Computed values

According to DFT (LDA), a sheet of Ge4TeSe3 has a hole mass (harmonic mean over directions) of 0.123 m_e and an energy of mixing from GeTe and GeSe as such sheets of 6.604 meV/atom.
At the GLLB-SC level, a 2D form of ordered WS1.5Se0.5 [P2/m] (1 layer) shows a hole mass (harmonic mean over directions) of 0.430 m_e.
At the revPBE level, NaLiS2 [P3m1] shows a hole mass (harmonic mean over directions) of 1.732 m_e.
According to revPBE+D3(BJ), ordered Sn0.5Si0.5O2 [C2221] has a hole mass (harmonic mean over directions) of 3.490 m_e.